Computed values

At the r²SCAN+U level, the (10-14) surface of MgNi4O8 [R-3m] (ending in half a plane of Ni over 2 O) shows an ESS − EV (filled surface states) of 0.83 eV and a mean tensile surface stress (τ11 + τ22)/2 of -0.3 N/m. According to DFT (r2SCAN), cubic WCu3O6 [Pa-3] has a closest W–O contact distance of 1.80 Å and a closest Cu–O contact distance of 1.93 Å. According to r²SCAN+U, the (01-1) surface of SrV4O10 [P-1] (ending in O (out of VO) over V (out of VO) and O) has a vertical relaxation of surface oxygen (negative towards the centre of the slab) of -0.04 Å. According to RPA+ on HSE06's orbitals, Pd_i migration in β-trisilicon tetranitride (q = 0) (remark: this method missed its lab check) has a ΔEm ([0 0 1] direction) of 0.23 eV. At the r²SCAN with HSE06 band edges level, nitrogen replacing oxygen (NO) in orthorhombic strontium tin oxide [Imma] (8g site at (0.25, 0.04, 0.25)) (remark: The perfect crystal gains by a distortion that a defect or a carrier set off in another calculation, so it is probably unstable at 0 K, and these numbers are for the undistorted form) shows a spectral width of the emission at room temperature (h⁺ capture, initial q = -1) of 0.60 eV. At the DFT (r2SCAN) level, hexagonal AuEuAs [P6_3/mmc] shows a formation energy per atom of -1.06 eV atom⁻¹. According to r²SCAN with HSE06 band edges, a phosphorus vacancy defect (VP) in orthorhombic cadmium diphosphide [Pna2_1] (4a (0.01, 0.73, 0.15)) has a number of unpaired electrons in the +1 charge state of 0.00, a number of unpaired electrons in the 0 charge state of 1, a number of unpaired electrons in the -1 charge state of 0.00, a number of unpaired electrons in the -2 charge state of 1 and a number of unpaired electrons in the -3 charge state of 0.00. At the DFT (r2SCAN) level, a (010)-oriented surface of orthorhombic ordered Mg0.5Zn0.5S [Pmc2_1] (terminated by ZnS over MgS) shows an E_surf of 0.49 J/m².